Computed values

Q: What does DFT (r2SCAN) give for a lithium atom occupying a gold lattice site (LiAu) in orthorhombic Sc5Co2Au (Fmmm) (1 out of 4)?
A: The cell parameter a is 9.923 angstrom, the unit-cell parameter b is 9.950 angstrom, the cell length c is 12.28 angstrom, the average distance from the impurity site to the 10 nearest atoms is 3.056 angstrom and the ΔV/V (per-atom volumes) is 0.180 %.

Task: estimate the DFT (r2SCAN) result for a mercury atom occupying a zinc lattice site (HgZn) (site 2 of 7) in triclinic MgZn7S4Se4 (P1) (1 out of 14).
Answer: cell parameter a 3.956 angstrom, unit-cell parameter b 7.580 angstrom, cell length c 12.30 angstrom, average distance from the impurity site to the 4 nearest atoms 2.586 angstrom and ΔV/V (per-atom volumes) 1.722 %

Q: What does OFR2 give for neutral hydrogen at an interstitial site (H_i) in tetragonal TiNb2Cu (P4mm) (periodic cell with 32 atoms)?
A: The DOS within ~0.4 eV of E_F is 1.005 states/eV per atom.

Task: estimate the DFT-PBEsol result for neutral interstitial oxygen (O_i) in monoclinic K2H2FeOF5 (C2/c) (periodic cell with 44 atoms).
Answer: total magnetization of the cell 20 μB and maximum atom-resolved spin moment 4.003 μB

Q: What does r2SCAN+rVV10 give for a neutral silicon-on-tin antisite defect (SiSn) (site 4 of 5) in monoclinic Si6GeSn5 (Cm) (36-atom host supercell, chemical potentials taken from the elemental phases)?
A: The formation energy E_f is -0.19 eV.

Task: estimate the PET-OMat-S (machine-learned potential) result for a (100)-oriented surface of tetragonal CsNaTe (P4/nmm) (5.2-Å-thick slab).
Answer: surface energy σ 0.20 J/m2

Task: estimate the HSE12s result for the (100) surface of AlB2As3 (I-4m2) (7.1 Å film) (remark: doubtful: it includes the strain energy of another functional's geometry).
Answer: surface energy σ 1.05 J/m2

Task: estimate the DFT (r2SCAN) result for a (010)-oriented surface of monoclinic In3Ga2P3Sb2 (Cm) (4.2-Å-thick slab).
Answer: ionization energy 5.38 eV

Q: What does DFT (r2SCAN) give for Ga substituting for Pt (next to 6 Te) in Pt2Te3 (R-3m) (6.25% Ga)?
A: The DOS within ~0.4 eV of E_F is 0.309 states/eV per atom.

Task: estimate the SOGGA11 result for tetragonal CaLaSe2 (P4/mmm).
Answer: DOS within ~0.4 eV of E_F 0.340 states/eV per atom

Q: What does DFT-PBEsol give for Li6Ac2As3P (Cm)?
A: The bulk elastic modulus is 52 GPa.

Q: What does DFT-PBEsol give for a neutral O interstitial in IrCo3Si2 (Pmc21) (24-atom cell, from the pure elements)?
A: The formation energy E_f is 2.06 eV.

Q: What does r2SCAN+SOC give for a (100)-oriented surface of tetragonal Mg5In2Ga (I4/mmm) (11.1-Å-thick slab)?
A: The electron work function is 3.85 eV.

Q: What does optB88-vdW give for a lead atom occupying a bismuth lattice site (PbBi) in tetragonal La5Cu2Bi (I4/mcm) (1 out of 4) (remark: doubtful: it includes the strain energy of another functional's geometry)?
A: The substitutional energy is 0.68 eV.

Task: estimate the vdW-DF-cx result for a (11-20)-oriented surface of hexagonal CrRu3 (P-6m2) (8.0-Å-thick slab) (remark: doubtful: it includes the strain energy of another functional's geometry).
Answer: surface energy σ 3.54 J/m2

Q: What does DFT (r2SCAN) give for a (11-20)-oriented surface of rhombohedral MgHgZn2S4 (R3m) (7.8-Å-thick slab)?
A: The ionization energy is 6.07 eV.